* Sr3Ga3N5 (P-1): DFT-r2SCAN area-weighted mean surface energy from the Wulff construction 0.996 J/m2, fractional area of the dominant set of symmetry-equivalent faces on the Wulff polyhedron 17 %, equilibrium crystal shape (ECS) flatness 1.22, elongation of the crystal's equilibrium form 1.19, ECS sphericity 0.91, ΔEf (5 nm particle) -0.642 eV/atom
* cubic Ta3In intermetallic (No. 223): DFT-r2SCAN area-weighted mean surface energy from the Wulff construction 2.04 J/m2, equilibrium crystal shape (ECS) flatness 1, elongation of the crystal's equilibrium form 1, ECS sphericity 0.97, ΔEf (5 nm particle) 0.367 eV/atom
* tetragonal NiGeTeO6 (No. 102): r2SCAN+U+rVV10 area-weighted mean surface energy from the Wulff construction 1.68 J/m2, equilibrium crystal shape (ECS) flatness 1
* rhombohedral bismuth indium telluride (Bi3InTe4) (No. 166): vdW-DF3-opt2 area-weighted mean surface energy from the Wulff construction 0.33 J/m2, fractional area of the dominant set of symmetry-equivalent faces on the Wulff polyhedron 42 %, equilibrium crystal shape (ECS) flatness 1.99, elongation of the crystal's equilibrium form 1, ΔEf (5 nm particle) -0.100 eV/atom
* tetragonal lanthanum bismuth telluride (La4Bi2Te) (No. 139): r2SCAN+rVV10 area-weighted mean surface energy from the Wulff construction 0.70 J/m2, equilibrium crystal shape (ECS) flatness 1.2, elongation of the crystal's equilibrium form 1, ΔEf (5 nm particle) -1.082 eV/atom
* orthorhombic lanthanum uranium oxide (LaUO4) (No. 70): DFT-r2SCAN area-weighted mean surface energy from the Wulff construction 0.748 J/m2, fractional area of the dominant set of symmetry-equivalent faces on the Wulff polyhedron 64 %, equilibrium crystal shape (ECS) flatness 1.15, elongation of the crystal's equilibrium form 1.39, ECS sphericity 0.85, ΔEf (5 nm particle) -3.641 eV/atom
* tetragonal copper selenide (Cu27Se20) (No. 81): r2SCAN+rVV10 (remark: with most of the surface rearranged) area-weighted mean surface energy from the Wulff construction 0.49 J/m2, equilibrium crystal shape (ECS) flatness 1, elongation of the crystal's equilibrium form 1, ECS sphericity 0.91, ΔEf (5 nm particle) -0.092 eV/atom
* rhombohedral Fe8Al3 intermetallic (No. 166): r2SCAN+rVV10 area-weighted mean surface energy from the Wulff construction 2.367 J/m2, equilibrium crystal shape (ECS) flatness 1.07, elongation of the crystal's equilibrium form 1, ΔEf (5 nm particle) 0.087 eV/atom
* rock-salt LaO (Fm-3m): DFT-r2SCAN area-weighted mean surface energy from the Wulff construction 0.92 J/m2, fractional area of the dominant set of symmetry-equivalent faces on the Wulff polyhedron 63 %, equilibrium crystal shape (ECS) flatness 1, elongation of the crystal's equilibrium form 1, ECS sphericity 0.899, ΔEf (5 nm particle) -2.926 eV/atom
* tetragonal lead telluride (PbTe2) (No. 140), face: (0 0 1): DFT-r2SCAN area-weighted mean surface energy from the Wulff construction 0.19 J/m2, fractional area of the dominant set of symmetry-equivalent faces on the Wulff polyhedron 68 %, equilibrium crystal shape (ECS) flatness 1.24, elongation of the crystal's equilibrium form 1, ECS sphericity 0.92, ΔEf (5 nm particle) -0.224 eV/atom
* cubic HfNiBi intermetallic (No. 216): DFT-r2SCAN area-weighted mean surface energy from the Wulff construction 0.863 J/m2, equilibrium crystal shape (ECS) flatness 1, elongation of the crystal's equilibrium form 1, ECS sphericity 0.97, ΔEf (5 nm particle) -0.102 eV/atom
* cubic manganese scandium oxide (MnSc2O4) (No. 227): r2SCAN+U area-weighted mean surface energy from the Wulff construction 1.42 J/m2, fractional area of the dominant set of symmetry-equivalent faces on the Wulff polyhedron 50 %, equilibrium crystal shape (ECS) flatness 1, elongation of the crystal's equilibrium form 1, ECS sphericity 0.93, ΔEf (5 nm particle) -3.240 eV/atom
* cubic copper indium selenide (CuIn2Se4) (No. 227): r2SCAN+rVV10 (remark: with most of the surface rearranged) area-weighted mean surface energy from the Wulff construction 0.43 J/m2, equilibrium crystal shape (ECS) flatness 1, elongation of the crystal's equilibrium form 1, ECS sphericity 0.97, ΔEf (5 nm particle) -0.423 eV/atom
* rhombohedral Fe8Ni intermetallic (No. 148): DFT-r2SCAN area-weighted mean surface energy from the Wulff construction 2.555 J/m2, equilibrium crystal shape (ECS) flatness 1, elongation of the crystal's equilibrium form 1.01, ECS sphericity 0.97, ΔEf (5 nm particle) 0.191 eV/atom
* tetragonal ordered Hg0.8Zn0.2Te0.2S0.8 (No. 119), face: (1 1 10): r2SCAN+rVV10 area-weighted mean surface energy from the Wulff construction 0.33 J/m2, fractional area of the dominant set of symmetry-equivalent faces on the Wulff polyhedron 51 %, equilibrium crystal shape (ECS) flatness 1.39, elongation of the crystal's equilibrium form 1, ECS sphericity 0.90, ΔEf (5 nm particle) -0.238 eV/atom
* orthorhombic CuIn3As2Se2 (No. 35): r2SCAN+rVV10 area-weighted mean surface energy from the Wulff construction 0.68 J/m2, fractional area of the dominant set of symmetry-equivalent faces on the Wulff polyhedron 49 %, equilibrium crystal shape (ECS) flatness 1.013, elongation of the crystal's equilibrium form 1.15, ECS sphericity 0.94, ΔEf (5 nm particle) -0.287 eV/atom
* hexagonal SrMg6In4 intermetallic (No. 187): DFT-PBEsol area-weighted mean surface energy from the Wulff construction 0.667 J/m2, fractional area of the dominant set of symmetry-equivalent faces on the Wulff polyhedron 48 %, equilibrium crystal shape (ECS) flatness 1, elongation of the crystal's equilibrium form 1.15, ECS sphericity 0.96, ΔEf (5 nm particle) -0.061 eV/atom
* trigonal Fe2Co3Al intermetallic (No. 164): DFT-r2SCAN area-weighted mean surface energy from the Wulff construction 2.728 J/m2, equilibrium crystal shape (ECS) flatness 1.01, elongation of the crystal's equilibrium form 1, ECS sphericity 0.95, ΔEf (5 nm particle) -0.095 eV/atom
* hexagonal zirconium tantalum boride (Zr2TaB6) (No. 191): DFT-r2SCAN area-weighted mean surface energy from the Wulff construction 2.573 J/m2, elongation of the crystal's equilibrium form 1, ECS sphericity 0.92
* monoclinic scandium telluride (Sc5Te2) (No. 12): r2SCAN+rVV10 area-weighted mean surface energy from the Wulff construction 1.038 J/m2, fractional area of the dominant set of symmetry-equivalent faces on the Wulff polyhedron 18 %, equilibrium crystal shape (ECS) flatness 1.11, elongation of the crystal's equilibrium form 1, ECS sphericity 0.94, ΔEf (5 nm particle) -0.544 eV/atom
* TlSrCl3 (Pnma): r2SCAN+rVV10 area-weighted mean surface energy from the Wulff construction 0.33 J/m2, fractional area of the dominant set of symmetry-equivalent faces on the Wulff polyhedron 38 %, equilibrium crystal shape (ECS) flatness 1.028, elongation of the crystal's equilibrium form 1.03, ECS sphericity 0.91, ΔEf (5 nm particle) -2.118 eV/atom
* YZr2N3 (P-3m1): DFT-r2SCAN area-weighted mean surface energy from the Wulff construction 1.453 J/m2, fractional area of the dominant set of symmetry-equivalent faces on the Wulff polyhedron 99 %, equilibrium crystal shape (ECS) flatness 1, elongation of the crystal's equilibrium form 1.01, ECS sphericity 0.81, ΔEf (5 nm particle) -1.786 eV/atom
* Mg2HgCdSe4 (Pmn21): r2SCAN+rVV10 area-weighted mean surface energy from the Wulff construction 0.49 J/m2, fractional area of the dominant set of symmetry-equivalent faces on the Wulff polyhedron 26 %, equilibrium crystal shape (ECS) flatness 1.19, ΔEf (5 nm particle) -0.846 eV/atom
* YMnSi (P4/nmm), face: (0 0 1): r2SCAN+rVV10 area-weighted mean surface energy from the Wulff construction 1.60 J/m2, fractional area of the dominant set of symmetry-equivalent faces on the Wulff polyhedron 31 %, equilibrium crystal shape (ECS) flatness 1.35, elongation of the crystal's equilibrium form 1, ECS sphericity 0.93, ΔEf (5 nm particle) -0.441 eV/atom